First-principles data

When CaPt5 (P6/mmm) is calculated with DFT (PBE), the density of states within about 0.2 eV of the Fermi level is 0.616 states/eV per atom.